Task: estimate the r2SCAN + a Boltzmann-Landauer line model result for a polycrystalline fcc Ag interconnect line with a 0.5 nm nonconducting liner (trench twice as deep as wide, 295 K, diffuse walls, grains as long as the conductor is wide) (remark: not checked against measurements; some of the line model's inputs missed their lab checks; the comparison may favor copper; the grain boundaries' resistance may not be converged; the grain boundaries' resistance may depend on the cell).
Answer: line resistance relative to a Cu line with a 2 nm liner, 10 nm wide trench 0.546, line resistance relative to a Cu line with a 2 nm liner, 20 nm wide trench 0.843 and line resistance relative to a Cu line with a 2 nm liner, 50 nm wide trench 1.01

Q: What does r2SCAN + a Boltzmann-Landauer line model give for a polycrystalline C11b WSi2 interconnect line with no liner (trench twice as deep as wide, 295 K, diffuse walls, grains as long as the conductor is wide) (remark: not checked against measurements; some of the line model's inputs missed their lab checks; the comparison may favor copper; the grain boundaries' resistance may depend on the cell; the grain boundaries' resistance may not be converged; another form of a grain boundary would change it)?
A: The line resistance relative to a Cu line with a 2 nm liner, 10 nm wide trench is 10.8, the line resistance relative to a Cu line with a 2 nm liner, 20 nm wide trench is 16.4 and the line resistance relative to a Cu line with a 2 nm liner, 50 nm wide trench is 16.3.

Task: estimate the r2SCAN + a Boltzmann-Landauer line model result for a polycrystalline fluorite CoSi2 interconnect line with a 0.5 nm nonconducting liner (AR = 2 (depth/width), T = 295 K, fully diffuse walls (p = 0), grain size equal to line width) (remark: not checked against measurements; some of the line model's inputs missed their lab checks; the comparison may favor copper; the grain boundaries' resistance may not be converged; a grain boundary is taken without spin, though a magnetic state lies lower; the grain boundaries' resistance may depend on the cell).
Answer: line resistance relative to a Cu line with a 2 nm liner, 10 nm wide trench 2.22, line resistance relative to a Cu line with a 2 nm liner, 20 nm wide trench 3.51 and line resistance relative to a Cu line with a 2 nm liner, 50 nm wide trench 4.49